First-principles data

## hafnium gallium nitride Hf2GaN in R-3m
r²SCAN+SOC results
computed E_g: 0.00 eV